Calculated properties

Rh2Si (space group Pnma), (012) surface, outer planes as cut: Rh/Rh/Rh/Rh at depths of 0.0/0.1/0.7/0.8 Å, axes: 5.5 × 3.9 × 7.4 Å
functional: r²SCAN+rVV10//rev-vdW-DF2
remark: not checked against measurements
surface formation energy (at mid-range chemical potentials): 2.93 J/m^2

InGaZnO4 in a low-density amorphous state at 5.53 g/cm³, O atom (bonded to 1 In and 2 Ga; 3.13 Å from the defect) at an O vacancy (charge 0; the missing O was bonded to 3 In; nearest metals In at 1.8 Å, In at 2.3 Å, In at 2.3 Å, Ga at 3.6 Å and Zn at 3.6 Å)
functional: r2SCAN
remark: such values missed their lab check; a learned potential made the glass
¹⁷O quadrupolar coupling constant C_Q: 4.33 MHz
asymmetry parameter η of the electric field gradient tensor: 0.55

Cl-terminated Si(100)-(2×1) (one Cl per dimer atom), etch step (*Si)2(*SiCl)Si• + SF6(g) → (*Si)2(*SiCl)SiF + SF5(g) (the dangling bond taking F from SF6), 1.18 nm² supercell
functional: HSE06-D3(BJ)//r²SCAN+rVV10
remark: this method missed its lab check on barriers; semilocal DFT tends to lower or remove radicals' barriers
activation barrier relative to the adsorbed reactants: 0.62 eV
transition-state energy relative to the separated reactants: 0.39 eV
ΔE‡_rev (adsorbed products → TS): 1.94 eV
effective activation energy Ea,eff (largest rise from any state to any subsequent state, desorption included): 0.62 eV

CoSi2 (space group Fm-3m), free-standing 0.44 nm thick (100) film, 3 atomic layers, both faces Si-terminated
functional: r2SCAN
optimized spacing between layers 1 and 2, counted from the top surface: 1.312 Å
optimized spacing between layers 2 and 3, counted from the top surface: 1.312 Å

Nb3Se4 (space group P6_3/m), at the r2SCAN equilibrium geometry
functional: HSE06
a-axis ρ₀λ figure of merit in the constant-mean-free-path approximation: 508 ×10⁻¹⁶ Ω m²
ρλ along the c axis at constant λ: 19.1 ×10⁻¹⁶ Ω m²
resistivity × mean free path (constant MFP, based on direction-averaged conductivity): 53.3 ×10⁻¹⁶ Ω m²

Be-doped zinc-blende Zn0.67Mg0.33O (8.33% of cations replaced), zero external stress, random alloy modelled by one Zn28Mg16Be4O48 SQS
functional: r²SCAN+rVV10
remark: not checked against measurements
unit-cell edge length a: 4.477 Å

a shorted capacitor of polar (Pca21) Hf0.5Zr0.5O2 (111) between Ru(0001) electrodes, 6 cation planes thick, ordered alloy, hcp Ru strained to fit the film, abrupt single-domain model, polarization counted from cubic fluorite, with 1/2 O removed for each outermost cation at its top interface, polarized away from the top interface
functional: r²SCAN+rVV10
remark: not checked against measurements
zero-field out-of-plane polarisation of the structure at the film centre, referenced to the cubic fluorite phase: 36.6 μC/cm2
mid-film electric displacement: 37.8 μC/cm2
through-thickness strain in the middle of the film relative to bulk strained to the same in-plane lattice: -0.1 %
average out-of-plane polar cation–anion displacement in the bulk: 0.17 Å

clean Ir(111), N atom (bonded to 2 H and N, and to Ir of the surface; one of 2 alike) of intact adsorbed N2H4, at a coverage of 0.98/nm²
functional: PBEsol ΔSCF on r²SCAN+rVV10 geometries
N 1s XPS peak position on a Fermi-referenced binding-energy scale calibrated with one measured line: 401.27 eV

single Mo adatom at a close-packed Mo(110) step with Ag occupying half of the edge sites in alternation
functional: transition-state theory on PBEsol with r²SCAN+rVV10's prefactor
remark: the same calculation in r2SCAN+rVV10 missed its lab check on barriers; the adatom is metastable, as it's lower once it enters or rearranges the surface; the added element's arrangement is assumed; the prefactor is assumed, and may be tenfold off
interlayer mass-transport rate per path, exchange mechanism, downward, at 25 °C: 200000 s⁻¹
interlayer mass-transport rate per path, exchange mechanism, downward, at 100 °C: 5.2e+06 s⁻¹
interlayer mass-transport rate per path, exchange mechanism, downward, at 250 °C: 2e+08 s⁻¹
interlayer mass-transport rate per path, exchange mechanism, downward, at 400 °C: 1.6e+09 s⁻¹

clean W(110), C atom (in C6H13S; bonded to 2 H and 2 C; C-C 1.52 Å; one of 3 alike) of reacted HexSH (split into C6H13S (on W) and H (on W)), at a coverage of 0.88/nm²
functional: r²SCAN ΔSCF on r²SCAN+rVV10 geometries
remark: its lab check passed, but had no case like this; other products may be lower
C 1s XPS peak position on a Fermi-referenced binding-energy scale calibrated with one measured line: 284.53 eV

Ti3B4 (space group Immm), structure optimized with r2SCAN, axes chosen so that c > b > a
functional: HSE06 + Boltzmann transport with a constant mean free path
remark: the same calculation in r2SCAN missed its lab check; so anisotropic that a polycrystal's value can lie far from the mean
1/(e·abs(mean RH)) at 295 K: 3.12 ×10²² cm⁻³
Hall mobility μH at 295 K per nanometer of mean free path: 1.35 cm² V⁻¹ s⁻¹

O⁻ formation from gaseous TeO2F by electron-induced ion-pair dissociation, leaving TeOF⁺
functional: ωB97M-V//ωB97X-D3(BJ)
remark: not checked against measurements
0 K thermochemical limit for the reaction: 10.45 eV

reaction RuCp2* → Ru(Cp)* + (Cp)* on Ru/Si-terminated CsCl-type RuSi(110)
functional: RPBE//rev-vdW-DF2
remark: the saddle is mainly another motion than the bond's breaking
energy of the activated complex relative to the reactant in the gas phase: 3.06 eV

H3O⁺-assisted hydrolytic B–F bond scission in aqueous [B(OH)3–F]⁻, 3 additional explicit water molecules, 1 M etchant, dissociative pathway
functional: r²SCAN-D4/SMD//B3LYP-D4
remark: this method missed its lab check; the change with temperature is unreliable
base-10 logarithm of the per-bond Eyring rate in s⁻¹ at 80 °C and an etchant concentration of 1 mol L⁻¹: 7.2
base-10 logarithm of the per-bond Eyring rate in s⁻¹ at 160 °C and an etchant concentration of 1 mol L⁻¹: 7.7

amorphous InZnO_x (In/Zn = 1/1), O atom (bonded to 3 In and 1 Zn at 2.02 to 2.20 Å), pristine, quenched model 4
functional: HSE06 on r²SCAN geometries
remark: such values missed their lab check; a learned potential made the glass
¹⁷O quadrupolar coupling constant C_Q: -1.48 MHz

β-Ga2O3 (space group C2/m), Mn incorporated on the Ga sublattice, 6-fold O-coordinated Ga site, mean distance 2.00 Å, total magnetic moment 3 μB for q = +1 and 4 μB for q = 0
functional: DD-r²SCAN
remark: the host also self-traps holes; such barriers missed their lab check, and real ones can be far lower
classical thermal barrier for hole capture from the 1D configuration-coordinate model, starting charge state 0: 0.38 eV
activation barrier for capture of a hole at charge 0, Marcus model: 0.25 eV